Simulation summary

We ran SCAN on cubic ordered Al0.75In0.25P (P-43m, No. 215) (keeping the InGa3P4 lattice) and found that its computed VBM–CBM gap is 2.1 eV. When Ni2CuAl3 (Pm) (+0.75% biaxial strain in the (100) plane) is calculated with GGA-PBEsol, the cell length a is 4.373 Å, the cell parameter along the b axis is 2.810 Å, the c-axis lattice parameter is 6.200 Å, the density is 5.718 g/cc, the average distance from each atom to its closest neighbor is 2.454 Å and the shortest Cu nearest-neighbour distance is 2.497 Å.